the reaction HCHO* → CH2* + O* on Ru(0001) precovered with 2.0 CH2CHCHCH2 per nm², 1.02 nm² cell by RPBE//rev-vdW-DF2 (remark: any barrier to entering the layer is left out) => energy of the transition state relative to the gas-phase reactant 0.36 eV
H transfer to the surface (SiH2Cl2* → SiHCl2* + H*) on the Si-terminated (112) slab of tetragonal WSi2 with a preadsorbed Cl layer of 8.0 atoms nm⁻², 1.24 nm² cell by rev-vdW-DF2 (remark: this method missed its lab check on clean surfaces' barriers; the layer has a lower arrangement that the search missed; the surface itself rearranges; counts from the reactant's rearranged layer; the top may be too high, as its layer is in a higher form than the reactant's; may include a further rebuilding of the surface) => energy of the transition state relative to the gas-phase reactant 1.83 eV, energy of the transition state less that on the clean surface, both relative to the gas 1.96 eV
the reaction CH3CH(CH3)OH* → CH3CH(CH3)O* + H* on Mo(110) precovered with 2.9 (CH3)3CN per nm², 1.75 nm² cell by r2SCAN+rVV10//rev-vdW-DF2 (remark: the same calculation in rev-vdW-DF2 missed its lab check on clean surfaces' barriers; any barrier to entering the layer is left out) => energy of the transition state relative to the gas-phase reactant -0.43 eV
reaction Ti(N(CH3)2)4* → Ti(CH3NCH2)(N(CH3)2)3* + H* on Si-terminated C54-TiSi2(111) precovered with 13.2 H per nm², 1.82 nm² cell by RPBE//rev-vdW-DF2 (remark: the layer has a lower arrangement that the search missed; the surface itself rearranges; counts from the reactant's rearranged layer; the search may have missed a lower arrangement of the layer; may include a further rebuilding of the surface; any barrier to entering the layer is left out) => energy of the transition state relative to the gas-phase reactant 2.49 eV
dissociation step *Al(CH3)3 → *Al(CH3)2 + *CH3 on Cl/Rh(211) with 5.6 Cl atoms per nm² already on the surface, 1.07 nm² cell by optB88-vdW//rev-vdW-DF2 (remark: the same calculation in rev-vdW-DF2 missed its lab check on clean surfaces' barriers; the saddle has no imaginary mode on a rigid slab; the layer rearranges into a higher form than its reference, and a lower one may exist) => energy of the transition state relative to the gas-phase reactant -1.58 eV
fragmentation of surface-bound AlH(CH3)2 into AlH(CH3) and CH3 adsorbates on Al-terminated Al3Ti(110) after preadsorption of 8.6 × 10¹⁴ Br atoms/cm², 1.4 nm² cell by r2SCAN+rVV10//rev-vdW-DF2 (remark: the same calculation in rev-vdW-DF2 missed its lab check on clean surfaces' barriers; the layer has a lower arrangement that the search missed; the barrier may be far too high, as the path may not begin at the reactant's lowest pose; the surface itself rearranges; counts from the reactant's rearranged layer; may include a further rebuilding of the surface; only an estimate, as no saddle converged) => energy of the transition state relative to the gas-phase reactant 0.51 eV
reaction CoCp(CO)2* → CoCp(CO)* + CO* on Co/Si-terminated CoSi(100) precovered with 15.4 H per nm², 1.56 nm² cell by RPBE//rev-vdW-DF2 (remark: the barrier may be too high, as the path starts above the reactants' lowest state) => energy of the transition state relative to the gas-phase reactant 1.22 eV, energy of the transition state less that on the clean surface, both relative to the gas 1.48 eV
cleavage of SiHCl3* into SiCl3* and H* on CsCl-structured RuSi(110) with Ru/Si termination and 12.3 preadsorbed O per nm², 0.97 nm² cell by rev-vdW-DF2 (remark: this method missed its lab check on clean surfaces' barriers; the layer has a lower arrangement that the search missed; the barrier may be too high, as the path starts above the reactants' lowest state; the surface itself rearranges; counts from the reactant's rearranged layer; the top may be too high, as its layer is in a higher form than the reactant's; the search may have missed a lower arrangement of the layer; may include a further rebuilding of the surface) => energy of the transition state relative to the gas-phase reactant 1.26 eV